Computed values

Within r2SCAN, CsMn(SCN)3 [P21/c] is found to have a Néel temperature of 35 K, a TMF of 96 K, a paramagnetic Curie–Weiss temperature of -92 K, a spin-wave bandwidth of 11 meV and a max. magnon speed of 7.0 km s⁻¹.